DFT results

At the r2SCAN level, OsCs2O2F4 in #12 (-1.2% uniaxial strain along [001]) (remark: without LO-TO splitting) shows a highest phonon wavenumber at q = 0 (without LO–TO splitting) of 949 cm^-1.
At the PET-MAD-S 1.6+D3(BJ) (machine-learned potential) level, LiCaP in P-62m (remark: without LO-TO splitting) shows a highest phonon wavenumber at q = 0 (without LO–TO splitting) of 392 cm^-1.
According to HISS, radium sulfide (RaS2) in #15 (+1.6% biaxial strain in the (001) plane) (remark: without LO-TO splitting) has a highest phonon wavenumber at q = 0 (without LO–TO splitting) of 516 cm^-1.
According to r2SCAN+D3(BJ), 2H-NbSe2 (+4.5% biaxial strain in the (0001) plane, other dimensions held) (remark: without LO-TO splitting) has a highest phonon wavenumber at q = 0 (without LO–TO splitting) of 263 cm^-1.
According to MACE-MPA-0 (machine-learned potential), the W-Ru-Ni compound WRu2Ni in #123 (-1% uniaxial strain along [001]) (remark: without LO-TO splitting) has a highest phonon wavenumber at q = 0 (without LO–TO splitting) of 208 cm^-1.
At the PBEsol level, PbGeAs2 in #122 (remark: without LO-TO splitting) shows a highest phonon wavenumber at q = 0 (without LO–TO splitting) of 265 cm^-1.
According to r2SCAN+D4, KClF2 in #166 (remark: without LO-TO splitting) has a highest phonon wavenumber at q = 0 (without LO–TO splitting) of 463 cm^-1.
According to PET-OMat-S (machine-learned potential), the Sr-Ca-Ag-Ga compound SrCa3Ag6Ga2 in #160 (remark: without LO-TO splitting) has a highest phonon wavenumber at q = 0 (without LO–TO splitting) of 175 cm^-1.
According to PBEsol, cesium niobium oxide (CsNbO3) in #160 (remark: without LO-TO splitting) has a highest phonon wavenumber at q = 0 (without LO–TO splitting) of 638 cm^-1.
According to HSE06, Sc2ZnIn in P4/mmm (remark: without LO-TO splitting) has a highest phonon wavenumber at q = 0 (without LO–TO splitting) of 227 cm^-1.
At the HSE06 level, magnesium mercury zinc sulfide (MgHgZn2S4) in #115 (remark: without LO-TO splitting) shows a highest phonon wavenumber at q = 0 (without LO–TO splitting) of 382 cm^-1.
At the r2SCAN level, the Ti-Pd-Al compound Ti2PdAl3 in #166 (remark: without LO-TO splitting) shows a highest phonon wavenumber at q = 0 (without LO–TO splitting) of 516 cm^-1.